Calculated properties

According to r²SCAN, TiFeRuRh in F-43m has a cell volume per atom of 14 Å³ per atom.

At the HSE06 level, TlAgReCl6 in P-31c shows a calculated band-gap energy of 2.6 eV.

According to r²SCAN, LaY3S6 in P21/m has a mean net atomic charge of La from Bader analysis of 1.94 e, a mean net atomic charge of Y from Bader analysis of 2.05 e and a mean net atomic charge of S from Bader analysis of -1.35 e.

According to r2SCAN+rVV10, Ce2NSBr2 in Pmc21 has a mean net atomic charge of Ce from Bader analysis of 1.97 e, a mean net atomic charge of N from Bader analysis of -1.47 e, a mean net atomic charge of S from Bader analysis of -1.20 e and a mean net atomic charge of Br from Bader analysis of -0.64 e.